Simulation summary

compound, space group, theory, result
Mn6GaSn, P-6m2, r2SCAN, electronic DOS in a window of about ±0.2 eV centered on the Fermi energy 0.825 states/eV per atom; spin polarisation in the vicinity of the Fermi level -18.54 %; maximum spin magnetic moment on a single atom 2.475 μB
Ga7BN8, Pm, PBEsol, compression modulus 204 GPa